Computed values

Within DFT-r2SCAN, δ-NiIn in Pm-3m is found to have a net spin moment of 0.0 μB/atom.
CuMg8Al15O32 in R-3m was studied in PBE0 (remark: the magnetic order is undecided), where its net spin moment equals 0.0 μB/atom.
Within DFT-r2SCAN, Mn2FeZnN in P4/mmm is found to have a net spin moment of 0.0 μB/atom.
Y3InO6 in Ia-3 was studied in DFT-HSE06, where its net spin moment equals 0.0 μB/atom.
Within r²SCAN+rVV10, AcTiO3 in Pm-3m (remark: the magnetic order is undecided) is found to have a net spin moment of 0.0 μB/atom.
BaMg12Au6 in R-3m was studied in DFT-r2SCAN, where its net spin moment equals 0.0 μB/atom.
Bi3InSe6 in Pm was studied in r²SCAN+rVV10, where its net spin moment equals 0.0 μB/atom.
Within DFT-r2SCAN, Nb3V in Fm-3m is found to have a net spin moment of 0.0 μB/atom.
RbBS2 in R-3c was studied in DFT-r2SCAN, where its net spin moment equals 0.0 μB/atom.
Within r²SCAN+rVV10, Y5HfN6 in C2/m is found to have a net spin moment of 0.0 μB/atom.
Within r²SCAN+rVV10, Mg3O2(OH)2 in P-3m1 is found to have a net spin moment of 0.0 μB/atom.
Within DFT-r2SCAN, Bi7Ru16TaO48 in P-31m is found to have a net spin moment of 0.0 μB/atom.
Bi5In2O12 in C2/m was studied in DFT-r2SCAN (remark: the magnetic order is undecided), where its net spin moment equals 0.1 μB/atom.
Re7Fe3 in P21 was studied in DFT-r2SCAN, where its net spin moment equals 0.6 μB/atom.
Ba2Sr2Au3 in I213 was studied in r²SCAN+rVV10, where its net spin moment equals 0.0 μB/atom.
Within DFT-r2SCAN, Pr2Zr3O8Cl2 in Pbcn (remark: 4f moments left out) is found to have a net spin moment of 0.0 μB/atom.